compound; space group; method; result
CuSnF6; P-1; r²SCAN; "√⟨u²⟩ per Cartesian component for Cu at 0 K 0.043 angstrom; √⟨u²⟩ per Cartesian component for Sn at 0 K 0.035 angstrom; √⟨u²⟩ per Cartesian component for F at 0 K 0.066 angstrom"
trigonal LaCrTeO6; P-31c, #163; r2SCAN+U; "√⟨u²⟩ per Cartesian component for La at 0 K 0.035 angstrom; √⟨u²⟩ per Cartesian component for Cr at 0 K 0.037 angstrom; √⟨u²⟩ per Cartesian component for Te at 0 K 0.029 angstrom; √⟨u²⟩ per Cartesian component for O at 0 K 0.056 angstrom"
Ca4AsNTe; Cmcm; r2SCAN+rVV10; "√⟨u²⟩ per Cartesian component for Ca at 0 K 0.055 angstrom; √⟨u²⟩ per Cartesian component for As at 0 K 0.046 angstrom; √⟨u²⟩ per Cartesian component for N at 0 K 0.058 angstrom; √⟨u²⟩ per Cartesian component for Te at 0 K 0.039 angstrom"
SrCoGe2O6; C2/c; r2SCAN+U; "√⟨u²⟩ per Cartesian component for Sr at 0 K 0.040 angstrom; √⟨u²⟩ per Cartesian component for Co at 0 K 0.041 angstrom; √⟨u²⟩ per Cartesian component for Ge at 0 K 0.035 angstrom; √⟨u²⟩ per Cartesian component for O at 0 K 0.057 angstrom"
monoclinic ordered CaTe0.5Se0.25S0.25; P2/m, #10; r2SCAN+rVV10; "√⟨u²⟩ per Cartesian component for Ca at 0 K 0.053 angstrom; √⟨u²⟩ per Cartesian component for Te at 0 K 0.039 angstrom; √⟨u²⟩ per Cartesian component for Se at 0 K 0.043 angstrom; √⟨u²⟩ per Cartesian component for S at 0 K 0.055 angstrom"
orthorhombic CoFeO(PO4); Pnma, #62; r2SCAN+U; "√⟨u²⟩ per Cartesian component for Co at 0 K 0.041 angstrom; √⟨u²⟩ per Cartesian component for Fe at 0 K 0.040 angstrom; √⟨u²⟩ per Cartesian component for P at 0 K 0.039 angstrom; √⟨u²⟩ per Cartesian component for O at 0 K 0.057 angstrom"
orthorhombic KNaGeO3; Pna21, #33; r²SCAN; "√⟨u²⟩ per Cartesian component for K at 0 K 0.063 angstrom; √⟨u²⟩ per Cartesian component for Na at 0 K 0.063 angstrom; √⟨u²⟩ per Cartesian component for Ge at 0 K 0.038 angstrom; √⟨u²⟩ per Cartesian component for O at 0 K 0.064 angstrom"
orthorhombic ordered Ga0.5Al0.5N; Pmc21, #26; r²SCAN; "√⟨u²⟩ per Cartesian component for Ga at 0 K 0.035 angstrom; √⟨u²⟩ per Cartesian component for Al at 0 K 0.042 angstrom; √⟨u²⟩ per Cartesian component for N at 0 K 0.048 angstrom"
La3BiS6; R-3; r2SCAN+rVV10; "√⟨u²⟩ per Cartesian component for La at 0 K 0.038 angstrom; √⟨u²⟩ per Cartesian component for Bi at 0 K 0.036 angstrom; √⟨u²⟩ per Cartesian component for S at 0 K 0.056 angstrom"
cubic Mg3NF3; Pm-3m, #221; r²SCAN; "√⟨u²⟩ per Cartesian component for Mg at 0 K 0.050 angstrom; √⟨u²⟩ per Cartesian component for N at 0 K 0.050 angstrom; √⟨u²⟩ per Cartesian component for F at 0 K 0.060 angstrom"
triclinic MnInCr2O6; P1, #1; r2SCAN+U; "√⟨u²⟩ per Cartesian component for Mn at 0 K 0.037 angstrom; √⟨u²⟩ per Cartesian component for In at 0 K 0.032 angstrom; √⟨u²⟩ per Cartesian component for Cr at 0 K 0.035 angstrom; √⟨u²⟩ per Cartesian component for O at 0 K 0.052 angstrom"
CrVO5; Pnma; r2SCAN+U; "√⟨u²⟩ per Cartesian component for Cr at 0 K 0.039 angstrom; √⟨u²⟩ per Cartesian component for V at 0 K 0.041 angstrom; √⟨u²⟩ per Cartesian component for O at 0 K 0.064 angstrom"
orthorhombic MoCoB; Pnma, #62; r²SCAN; "√⟨u²⟩ per Cartesian component for Mo at 0 K 0.030 angstrom; √⟨u²⟩ per Cartesian component for Co at 0 K 0.035 angstrom; √⟨u²⟩ per Cartesian component for B at 0 K 0.056 angstrom"
tetragonal europium hydride chloride (EuHCl); P4/nmm, #129; r²SCAN; "√⟨u²⟩ per Cartesian component for Eu at 0 K 0.037 angstrom; √⟨u²⟩ per Cartesian component for H at 0 K 0.139 angstrom; √⟨u²⟩ per Cartesian component for Cl at 0 K 0.057 angstrom"
layered perovskite Sr2VO4; -; r2SCAN+U; "√⟨u²⟩ per Cartesian component for Sr at 0 K 0.039 angstrom; √⟨u²⟩ per Cartesian component for V at 0 K 0.037 angstrom; √⟨u²⟩ per Cartesian component for O at 0 K 0.059 angstrom"
orthorhombic TiPN3; Amm2, #38; r²SCAN; "√⟨u²⟩ per Cartesian component for Ti at 0 K 0.038 angstrom; √⟨u²⟩ per Cartesian component for P at 0 K 0.038 angstrom; √⟨u²⟩ per Cartesian component for N at 0 K 0.055 angstrom"